Computed values

Within r²SCAN+rVV10, the (001) surface of CuAsS2 in Pnma is found to have an ionization potential of 4.73 eV.

Within r²SCAN+rVV10, a (111)-oriented surface of CaMgSnS4 in P2/m is found to have an ionization potential of 5.78 eV.

Within r²SCAN, a (110)-oriented surface of BeCN2 in Cmc21 is found to have an ionization potential of 5.91 eV.

A (001)-oriented surface of Tl2Ti2O5 in C2/m was studied in r²SCAN+U+rVV10, where its ionization potential equals 5.43 eV.

A (001)-oriented surface of CuSeO4 in P-1 was studied in r²SCAN+U+rVV10, where its ionization potential equals 8.03 eV.

A (201)-oriented surface of Li4BaCa2Si2N6 in C2/m was studied in r²SCAN, where its ionization potential equals 2.18 eV.

A (001)-oriented surface of K2HgCd2Te4 in Ibam was studied in r²SCAN, where its ionization potential equals 3.57 eV.

A (001)-oriented surface of CdHAsTeO6 in P21 was studied in r²SCAN+rVV10, where its ionization potential equals 6.99 eV.

A (11-20)-oriented surface of Cd5Te4Se in P3m1 was studied in r²SCAN+rVV10, where its ionization potential equals 5.63 eV.

Within r²SCAN, a (100)-oriented surface of Ga2Si2O7 in C2/c is found to have an ionization potential of 8.61 eV.

A (100)-oriented surface of Na2Sr4(O2)5 in C2/c was studied in r²SCAN, where its ionization potential equals 3.08 eV.

A (010)-oriented surface of Al3F11 in C2/c was studied in r²SCAN, where its ionization potential equals 10.48 eV.

A (11-20)-oriented surface of AgCu3I4 in R3m was studied in r²SCAN, where its ionization potential equals 5.00 eV.

A (110)-oriented surface of AuAlTe2 in I-42d was studied in r²SCAN+rVV10, where its ionization potential equals 5.27 eV.

Within r²SCAN, a (001)-oriented surface of Mg4CdO5 in I4/m is found to have an ionization potential of 4.89 eV.

Within r²SCAN, the (100) surface of Ba3Si4Te in Pnma is found to have an ionization potential of 3.10 eV.

The (100) surface of Ag4Mg14InSbTe20 in I-4 was studied in r²SCAN+rVV10, where its ionization potential equals 5.34 eV.

Within r²SCAN, a (10-14)-oriented surface of MgIn2N2 in R-3m is found to have an ionization potential of 4.07 eV.

The (110) surface of Hf2ON2 in Pnma was studied in r²SCAN, where its ionization potential equals 5.80 eV.

A (01-12)-oriented surface of MgCdS2 in R32 was studied in r²SCAN, where its ionization potential equals 6.19 eV.

Within r²SCAN+rVV10, a (001)-oriented surface of ZrSnS3 in Pnma is found to have an ionization potential of 5.74 eV.

The (01-1) surface of Cu2B2O5 in P-1 was studied in r²SCAN+U+rVV10, where its ionization potential equals 7.05 eV.

A (01-15)-oriented surface of Ca2Cd2As2Se in R-3m was studied in r²SCAN+rVV10, where its ionization potential equals 4.25 eV.

Within r²SCAN, a (001)-oriented surface of Gd2Mn2O7 in P21 is found to have an ionization potential of 5.63 eV.